Calculated properties

Calculations on the gas-phase reaction GeH4 + H2O → GeH3(OH) + H2 with ωB97M(2)//PBE0-D3(BJ) (remark: not checked against measurements; the barrier from the reactants' complex may be much higher) yield a single-step enthalpy barrier at 298 K from separated reactants of 201.7 kJ/mol.

With B2GP-PLYP-D3(BJ)//ωB97X-D3(BJ), we obtain for the gas-phase ion-pair formation e⁻ + SnClBr → SnCl⁺ + Br⁻ + e⁻ (remark: not checked against measurements) a thermochemical onset at 0 K of 7.28 eV.

Calculations on the Ti vacancy on Al-terminated D022 Al3Ti(110) (bulk-terminated, minimum-surface-energy termination) with DFT (PBEsol) (remark: not checked against measurements; its lowest form is Al vacancy plus Al on Ti's site) yield an E_f,eff (300 °C, stoichiometric bulk reference) of 1.59 eV.

Calculations on a Ga atom (bonded to 4 O; 3.90 Å from the defect) at interstitial H (charge -1; as H on metal; nearest metals Ga at 1.5 Å, Zn at 1.7 Å, Ga at 2.9 Å, Ga at 3.3 Å and Ga at 3.4 Å) in amorphous mixed oxide of indium, gallium and zinc in the atomic proportions 1:4:1 with HSE06 on r2SCAN geometries (remark: such values missed their lab check; a learned potential made the glass; usually not the lowest form at this charge; the sign means little, as η is near 1) yield a nuclear quadrupole coupling constant C_Q of ⁷¹Ga of 22.1 MHz.

Calculations on the In–Fe complex (In_Si–Fe_i) in diamond cubic silicon (charge 0, spin 3/2, about C2v symmetry, nucleus: Si with 3 Si at 2.33 to 2.34 Å, 1 Fe at 2.45 Å and 1 In at 2.62 Å, 2.45 Å from the atom with the most spin, mean of 2 alike) with hybrid DFT (HSE06) (remark: the isotropic part lacks core polarization) yield a ²⁹Si isotropic hyperfine coupling constant of 0.79 MHz and an anisotropic part b of the silicon-29 hyperfine interaction (where A∥ = a + 2b) of -1.59 MHz.

Calculations on the perovskite compound SrZrO3 ((111) film at 0% biaxial strain, space group Pnma, pseudocubic axes a ≤ b ≤ c) with DFT-LDA (remark: the same calculation in r2SCAN+rVV10 missed its lab check; r2SCAN+rVV10 missed a lab check of how strain shifts anatase's soft mode) yield a soft phonon frequency for polarization along a of 114 cm-1, a soft-mode frequency along the b axis of 152 cm-1, a soft-mode frequency along the c axis of 152 cm-1, a ratio of the soft-mode dielectric strength to the ionic permittivity along a of 0.29, a fraction of the b-axis ionic permittivity due to the soft mode of 0.14 and a fractional soft-mode contribution to ε_ion along c of 0.14.

Calculations on an isolated pair of neutral Sc and Ba atoms (lowest electronic state found) with scalar-relativistic r2SCAN yield an E(HOMO) at a distance of 2 Å of -2.31 eV, an E(HOMO) at a distance of 2.2 Å of -2.40 eV, an E(HOMO) at a distance of 2.4 Å of -2.78 eV and an E(HOMO) at a distance of 2.6 Å of -2.70 eV.

Calculations on Si-site Cl at the coincidence heterointerface of CoSi2(111) (Si termination) with Si3N4(0001) (β phase) (solute occupying an Si site 0.5 Å from the interface plane, one per 0.49 nm², surface cells matched 4:1, rotated by 0°, Si3N4 strained -1.2% and -1.2%) with DFT (r2SCAN) (remark: not checked against measurements; an idealized interface, with no sites tried inside the Si3N4) yield a segregation energy relative to a substitutional site in bulk CoSi2 (negative = favorable segregation) of 0.04 eV.

Calculations on the dissociation of adsorbed CH2CNHCH2 into adsorbed CH2CNHCH and H on Ru(0001) with optB88-vdW//rev-vdW-DF2 (remark: not checked against measurements) yield a Δ_rE for separately adsorbed species of -0.02 eV.

Calculations on a C2H5 overlayer on the Al-terminated (110) face of γ-TiAl (supercell area of 1.37 nm²) with rev-vdW-DF2 (remark: not checked against measurements; the surface itself rearranges) yield an integral formation energy per adsorbate at 2.2 nm⁻², CH4(g)/H2(g) references of 1.18 eV, an integral formation energy per adsorbate at 2.9 nm⁻², CH4(g)/H2(g) references of 1.16 eV, an integral formation energy per adsorbate at 3.7 nm⁻², CH4(g)/H2(g) references of 1.15 eV, an integral formation energy per adsorbate at 4.4 nm⁻², CH4(g)/H2(g) references of 1.16 eV, an integral formation energy per adsorbate at 5.1 nm⁻², CH4(g)/H2(g) references of 1.17 eV and an integral formation energy per adsorbate at 5.8 nm⁻², CH4(g)/H2(g) references of 1.20 eV.

With ωB97M-V//r2SCAN+rVV10, we obtain for bis(cyclopentadienyl)dihydridomolybdenum adsorbed on a full inhibitor layer of bis(dimethylamino)dimethylsilane (bound by SiMe2(NMe2)2 + H* → SiC4H12N* + C2H7N; 1.8 per nm²) on amorphous Al2O3 with 7.2 OH per nm² (1.11 nm² cell) (remark: not checked against measurements; one patch of a glass that a learned potential made; the slab has a lower form) a molecular adsorption energy (negative if bound) of -0.69 eV.

Calculations on the reaction SiHCl3 → SiHCl2* + Cl* on bare Si0.5Ge0.5(100), with buckled dimers (p(2×2)) (1.22 nm² cell, gas at 10 Pa) with transition-state theory on optB88-vdW//r2SCAN+rVV10 (remark: r2SCAN+rVV10 missed its lab check on sticking probabilities; a lower path may exist; one random arrangement of the alloy) yield a log10 of net reaction events per site per second at 150 °C, disregarding competing reactions of 0.4, a log10 of net reaction events per site per second at 250 °C, disregarding competing reactions of 0.3, a log10 of net reaction events per site per second at 350 °C, disregarding competing reactions of 0.2 and a log10 of net reaction events per site per second at 450 °C, disregarding competing reactions of 0.1.

With HSE06 ΔSCF on r2SCAN+rVV10 geometries, we obtain for an F atom (bonded to Al) of gaseous fluorodimethylaluminium (AlMe2F) (isolated-molecule calculation) (remark: its lab check passed, but lacked some of these elements) a F 1s BE (vs. E_vac, one-point calibration to experiment) of 691.27 eV and a F 1s XPS chemical shift referenced to the F atom bonded to H in the free HF molecule of -3.04 eV.

With ωB97M-V/C-PCM//B3LYP-D4, we obtain for Si–N bond scission by aqueous HF/H3PO4 in the SiN_x model cluster Si(OH)3-NH2 (microsolvated by 3 additional H2O, c(preassociated etchant) = 1 mol/L, associative path) (remark: this method missed its lab check; the change with temperature is unreliable; ωB97M-V's Si-N barriers are far below those from measured etch rates) a log10(k_Eyring/s⁻¹) per bond at 80 °C with 1 mol/L pre-associated etchant of 9.9 and a log10(k_Eyring/s⁻¹) per bond at 160 °C with 1 mol/L pre-associated etchant of 8.8.

Calculations on α-PbO2-type TiO2 with 3 Sn for Ti in 8 formula units (one quasi-random cell, stress-free) with HSE06 on r2SCAN+rVV10 geometries (remark: the same calculation in r2SCAN+rVV10 missed its lab check; these methods wrongly put other TiO2 phases below rutile; the α-PbO2-type cell's phonons weren't tested) yield a ΔE vs. rutile of -5.8 meV per formula unit.

With DFT (r2SCAN), we obtain for an O atom (bonded to 3 In at 2.04 to 2.13 Å) in amorphous indium gallium oxide with an atomic In:Ga ratio of 3:1 (non-defective cell, melt-quench realization 3) (remark: such values missed their lab check; a learned potential made the glass) a ¹⁷O C_Q of 5.73 MHz and an electric-field-gradient (EFG) asymmetry η of 0.39.

Calculations on Cu substituting for Hf (CuHf) in HZO (Pc, no. 7) (polar orthorhombic phase, Hf and Zr in alternate (001) planes, charge -1, spin 1, about C1 symmetry, nucleus: O with 1 Cu at 2.01 Å, 1 Hf at 2.04 Å and 1 Zr at 2.16 Å, 2.01 Å from the atom with the most spin, mean of 2 alike) with PBEsol on HSE06 geometries yield an isotropic ¹⁷O hyperfine constant A_iso of -22.5 MHz, an axial component of the ¹⁷O hyperfine tensor, (A∥ − A_iso)/2 of -12.4 MHz, a quadrupolar coupling constant χ of oxygen-17 of -4.33 MHz and a net spin within the atom's Voronoi cell of 0.170 electrons.

Calculations on the reaction MoOF4(g) + Si2H6(g) → MoO(SiH3)F3(g) + SiH3F(g) with r2SCAN-D4 on a saddle from the learned potential OrbMol-v2 (remark: not checked against measurements; DFT didn't confirm this saddle) yield a saddle-point electronic energy on the singlet PES relative to the reactant asymptote of 113.3 kJ/mol.

Calculations on the gas-phase dissociation SnCl2I⁺ → SnCl2 + I⁺ with ωB97M-V//ωB97X-D3(BJ) (remark: not checked against measurements) yield an energy change on dissociation at 0 K of 2.71 eV.

Calculations on the polar Pca2₁ phase of HfO2 with 6.25 cat.% Gd and compensating vacancies on 1.56% of O sites (film orientation (001), -2% biaxial strain, Hf30Gd2O63 simulation cell, one quasi-random structure) with DFT (PBEsol) (remark: not checked against measurements) yield a unit-cell edge length a of 5.142 Å, a cell parameter b of 4.935 Å and a c of 5.145 Å.

Calculations on the reaction Hf(NMe2)4 → Hf(NMe2)3* + NMe2* (with further changes of bonds; Hf(NMe2)4 = tetrakis(dimethylamido)hafnium) on OH-terminated wurtzite ZnO(0001) with a bridging hydroxyl density of 5.6 nm⁻² (surface cell area 1.08 nm²) with r2SCAN+rVV10 (remark: this method missed its lab check on barriers; crowded by its periodic images; the polar slab has an unscreened field; the saddle may be that of another motion) yield an E_TS relative to the separated reactants of -3.02 eV.

Calculations on P substituting for As (PAs) in zinc-blende indium arsenide (with 1 × 10²⁰ cm⁻³ of charge-neutral defects) with r2SCAN + T-matrix and Boltzmann transport (remark: this method missed its lab check; the host's gap nearly or wholly closes in this functional) yield a κ_L (300 K, defect mass perturbation only) of 22.5 W/m·K and a LTC at room temperature with the defect modelled solely by changes in interatomic force constants of 23.6 W/m·K.

Calculations on the Si(OH)3-SiH2OH + HO2⁻ reaction in water (Si–Si bond oxidation, silicon cluster model) (reactants plus 3 explicit H2O, etchant conc. 1 M, multistep oxidative route) with ωB97M-V/C-PCM//B3LYP-D4 (remark: this method missed its lab check; no saddle was found, so a constrained structure stands in for it) yield a G_rel of the 1st TS (forming Si–O bond, 25 °C, zero at separated reactants) of 7.2 kJ/mol.

Calculations on an O atom (bonded to 4 In; 3.93 Å from the defect) at interstitial H (charge -1; as H on metal; nearest metals In at 1.8 Å, In at 1.9 Å, In at 3.2 Å, In at 3.3 Å and In at 3.4 Å) in In2O3 in the amorphous phase with DFT (r2SCAN) (remark: such values missed their lab check; a learned potential made the glass; usually not the lowest form at this charge; includes a lasting rearrangement of the glass) yield a ¹⁷O C_Q of 2.71 MHz and an electric-field-gradient (EFG) asymmetry η of 0.73.

With r2SCAN ΔSCF, we obtain for a Zn atom (neighbours O at 1.93, 2.02 and 2.03 Å; H at 1.63 Å; nearest metal Zn at 2.88 Å; 1.63 Å from the defect) at interstitial H (charge -1; as H on metal; nearest metals Zn at 1.6 Å, In at 2.1 Å, In at 3.1 Å, In at 3.6 Å and Zn at 3.6 Å) in amorphous In-Zn oxide (In:Zn = 2:1) (remark: not checked against measurements; a learned potential made the glass; usually not the lowest form at this charge; without the cell's charged background, about 0.2 eV higher per unit of positive charge) a Zn 2p BE shift vs. mean Zn BE of the defect-free film of -0.14 eV.

Calculations on the gas-phase dissociative ionization e⁻ + GeMe(NH2) → GeMe + NH2⁺ + 2 e⁻ with CCSD(T)//ωB97X-D3(BJ) (remark: not checked against measurements) yield a thermochemical onset at 0 K of 14.93 eV.

With ωB97M-V//ωB97X-D3(BJ), we obtain for the gas-phase dissociative electron attachment e⁻ + Nb(NtBu)(NEt2)2 → Nb(NEt2)2 + NtBu⁻ (remark: not checked against measurements) a thermochemical onset at 0 K of 5.07 eV.

Calculations on the H–N complex (H_i–N_i) in monoclinic hafnium oxide (defect charge of +2) with DFT (r2SCAN) yield an atoms-in-molecules (AIM) charge of one oxygen atom 1.6 Å from the defect's center of -0.89 e, an atoms-in-molecules (AIM) charge of one oxygen atom 1.7 Å from the defect's center of -0.89 e, an O Bader charge averaged over 2 atoms located 2.2 Å from the center of the defect of -1.29 e, an atoms-in-molecules (AIM) charge of one hafnium atom 2.4 Å from the defect's center of 2.61 e, an atoms-in-molecules (AIM) charge of one hafnium atom 2.5 Å from the defect's center of 2.66 e and an atoms-in-molecules (AIM) charge of one oxygen atom 2.5 Å from the defect's center of -1.36 e.

Calculations on the reaction MoO2F* → MoO2* + F* on Mo(111) with RPBE//rev-vdW-DF2 (remark: this method puts whole depositions too far uphill) yield a Δ_rE for separately adsorbed species of 0.10 eV.

Calculations on Pd on Si's site paired with one Si vacancy in Pd2Si (P-62m) with RPBE (remark: the same calculation in r2SCAN missed its lab check on diffusion in compounds; a lower path may exist; may not be converged with the cell's size; the crystal distorts easily, so it may depend on the cell) yield an activation energy for migration within the ab plane of 1.64 eV and an activation enthalpy of diffusion perpendicular to c, ΔH_f + ΔH_m, at stoichiometry and 300 °C of 4.35 eV.

With LC-ωPBE-D3(BJ)/SMD//B3LYP-D4, we obtain for the cleavage of the Si–O bond by aqueous HF2⁻ in the Si(OH)3-OSiH3 cluster model of SiO2 (extra explicit waters: 2, etchant: 1 M, mechanism: associative) (remark: this method missed its lab check) an activation free energy at 25 °C (largest rise from the reactants or any earlier minimum) of 49.1 kJ/mol and a log10(k_Eyring/s⁻¹) per bond at 25 °C with 1 mol/L etchant of 4.2.

With r2SCAN+rVV10, we obtain for a pseudomorphic Au film on Pt(100) (remark: this method missed its lab check on wetting) an energy change per atom on transferring metal from its unstrained bulk to monolayer 1 (negative when it wets) of -0.43 eV, a layer 2 addition energy per atom, relative to the equilibrium bulk metal of -0.04 eV, a Δγ for the first monolayer, bulk-metal reference of -0.89 J m-2, an adsorption energy per atom of the first monolayer, free-atom reference (positive = exothermic) of 4.25 eV and a subsurface burial energy of the first monolayer, per atom (negative if burial is favored) of 0.63 eV.